bare TiN(100) substrate compared with an amorphous Si3N4 substrate exposing 4.3 NH2 and 4.3 NH sites per nm², initial uptake of RuO4 after the inhibitor ethanol (100 Pa; a layer with a one-molecule gap in each cell wherever it stays), gas-phase precursor at a pressure of 10 Pa by transition-state theory on r²SCAN+rVV10 (no better than guessing on published processes) (remark: this method missed its lab check on sticking probabilities; first steps on ideal surfaces, not a film's selectivity; one patch of a glass that a learned potential made; the limits are for a further step that takes 1 s or no time; the slab has a lower form; this approach missed its lab check on selectivity; uptake on Si3N4 is rough; uptake on TiN(100) is rough) → lower limit of lg(r_TiN(100)/r_Si3N4) at 150 °C 7.5, lower limit of lg(r_TiN(100)/r_Si3N4) at 250 °C 6.9, lower limit of lg(r_TiN(100)/r_Si3N4) at 350 °C 6.4, upper bound on log10(r_TiN(100)/r_Si3N4) at 150 °C 10.4, upper bound on log10(r_TiN(100)/r_Si3N4) at 250 °C 9.2, upper bound on log10(r_TiN(100)/r_Si3N4) at 350 °C 8.4